Simulation summary

* unsupported 6-cation-layer Hf₀.₅Zr₀.₅O₂ (100) slab cleaved from the antipolar Pbca phase, indexed on a 10.0 × 5.2 × 5.1 Å cell, Hf and Zr in alternate planes, with 1 × (O added as a peroxide) on each face per 27 Å² cell: r2SCAN+rVV10 (remark: not checked against measurements) E_surf (mean of both faces, relative to the crystal and free O2 at 0 K) 2.25 J/m^2, relative energy ΔE taking the bulk m-phase (P21/c) and isolated O₂ at 0 K as zero 642.9 meV per cation, polymorph energy of the bulk from which the slab was cut, measured from the monoclinic (P21/c) bulk 21.6 meV per cation, absolute vacuum-level difference between the two surfaces 0.00 eV